First-principles data

Crystal	Symmetry	Case	Method	Result
Ta3Sn	Pm-3n	Li substituting for Sn, 1 in 8	DFT-PBEsol	DOS within ~0.4 eV of E_F 1.071 states/eV per atom
Co₅B₂Si	Fmmm, No. 69	-	PBEsol+DMFT	largest long-lived d-shell local moment in the paramagnetic state 0.393 μ_B; largest instantaneous d-shell magnetic moment 1.461 μ_B